Calculated properties

r²SCAN+rVV10 run on MoCl5 on fluorinated wurtzite ZnO(10-10), surface F density 11.9 × 10¹⁴ cm⁻², non-dissociative adsorption, θ = 0.75 nm⁻² (remark: partly dissociated, with a bond stretched by over 18%; the surface is metastable, as it has a lower form; at best metastable, as a reacted form is lower in r2SCAN+rVV10; a bond of the surface opens) finished: net atoms-in-molecules (Bader) charge on the adsorbate = -0.42 e, adsorbate-induced shift of the vacuum level = -0.19 eV, adsorbate magnetic moment, Hirshfeld spin analysis, magnitude = 1.05 μ_B
rev-vdW-DF2 run on SiH2Cl2 adsorbed on a Co/Si-terminated CoSi(100) slab already carrying 3.2 Me-amd per nm², 1.56 nm² cell, Me-amd: N,N'-dimethylacetamidinate (remark: it may split as it lands; the layer has a lower arrangement that the search missed) finished: net QTAIM charge on the adsorbate = -0.02 e, adsorption-induced work function shift Δφ = 0.25 eV, ω_max of the adsorbate (harmonic) = 2225 1/cm
rev-vdW-DF2 run on CH2CN–NiSi(010) adsorption system (nickel/silicon surface termination, Miller indices in the b < a < c setting) finished: net QTAIM charge on the adsorbate = -1.96 e, adsorption-induced work function change at a coverage of one adsorbate per 1.16 nm² = -0.19 eV, ω_max of the adsorbate (harmonic) = 3007 1/cm
rev-vdW-DF2 run on Ni(CH2CHCH2)2 adsorbed on Ni-terminated δ-Ni2Si(100) (axes b < a < c) precovered with 5.7 Cl per nm², 1.05 nm² cell finished: net QTAIM charge on the adsorbate = 0.03 e, adsorption-induced work function shift Δφ = -1.04 eV, ω_max of the adsorbate (harmonic) = 3133 1/cm
rev-vdW-DF2 run on CH2C(O)CHCC(ads) on RuAl(110) with Al/Ru termination finished: net QTAIM charge on the adsorbate = -1.99 e, adsorption-induced work function change at a coverage of one adsorbate per 1.01 nm² = -0.29 eV, ω_max of the adsorbate (harmonic) = 3096 1/cm
rev-vdW-DF2 run on atom of hydrogen bound to the aluminum-terminated (110) face of Al3Ta already covered with 7.2 bromine atoms per square nanometer, surface cell area 1.4 nm² (remark: the surface itself rearranges; the layer has a lower arrangement that the search missed; may include a further rebuilding of the surface) finished: net QTAIM charge on the adsorbate = -0.60 e, adsorption-induced work function shift Δφ = -0.06 eV, ω_max of the adsorbate (harmonic) = 1610 1/cm
rev-vdW-DF2 run on CF3CO adsorbed on Ir(100) finished: net QTAIM charge on the adsorbate = -0.74 e, adsorption-induced work function change at a coverage of one adsorbate per 1.19 nm² = 0.29 eV, ω_max of the adsorbate (harmonic) = 1175 1/cm
r²SCAN+rVV10 run on HBr adsorbate on bixbyite In2O3(111) bearing 10.1 F per nm² from fluorination, non-dissociative adsorption, θ = 0.56 nm⁻² (remark: one of several forms of this termination; at best metastable, as a reacted form is lower in r2SCAN+rVV10) finished: net atoms-in-molecules (Bader) charge on the adsorbate = 0.12 e, adsorbate-induced shift of the vacuum level = -0.27 eV
r²SCAN+rVV10 run on CO adsorption on Si(100)-2×1 with a single Br on each atom of every dimer, non-dissociative adsorption, θ = 0.85 nm⁻² finished: net atoms-in-molecules (Bader) charge on the adsorbate = -0.01 e, adsorbate-induced shift of the vacuum level = -0.01 eV
rev-vdW-DF2 run on SiH3SiHSiH3 adsorbed on the silicon-terminated (112) face of tetragonal WSi2 already covered with 18.5 tungsten atoms per square nanometer, surface cell area 1.24 nm² (remark: an adsorbate has partly split; an adsorbed state may be short-lived; the layer is metastable) finished: net QTAIM charge on the adsorbate = -1.19 e, adsorption-induced work function shift Δφ = 0.25 eV, ω_max of the adsorbate (harmonic) = 2124 1/cm
r²SCAN+rVV10 run on SF6 adsorbate on a fluorinated anatase TiO2(101) slab with 5.2 nm⁻² terminal F and 5.2 nm⁻² bridging F, non-dissociative adsorption, θ = 0.86 nm⁻² finished: net atoms-in-molecules (Bader) charge on the adsorbate = 0.00 e, adsorbate-induced shift of the vacuum level = -0.07 eV
rev-vdW-DF2 run on SiH3 on Br/Mo(321) at an Br precoverage of 7.2 atoms/nm², surface cell area 1.11 nm² (remark: an adsorbed state may be short-lived) finished: net QTAIM charge on the adsorbate = -0.46 e, adsorption-induced work function shift Δφ = 0.06 eV, ω_max of the adsorbate (harmonic) = 2097 1/cm